DFT results

Calculations on ordered Ta₀.₇₅Nb₀.₂₅As (C2, #5) with PET-OMAD-S (machine-learned potential) yield a bulk modulus B of 172 GPa.

With WC, we obtain for K1 Li1 Te1 (P6̄m2, #187) a bulk modulus B of 19 GPa.

With PBEsol, we obtain for ordered InP₀.₂₅As₀.₇₅ (P3m1, #156) a bulk modulus B of 58 GPa.

Calculations on Ga1 Y2 (I4/mmm, #139) with HSE06 yield a bulk modulus B of 55 GPa.

Calculations on H1 K3 S1 (Pm3̄m, #221) with PET-OMat-S (machine-learned potential) yield a bulk modulus B of 16 GPa.

With PBEsol, we obtain for As1 K1 (Cmcm, #63) a bulk modulus B of 19 GPa.

With EAM (force field), we obtain for Ag4 Pd5 (I4/mmm, #139) a bulk modulus B of 146 GPa.

Calculations on Cu1 Ni1 Sb1 (F4̄3m, #216) with PBEsol yield a bulk modulus B of 130 GPa.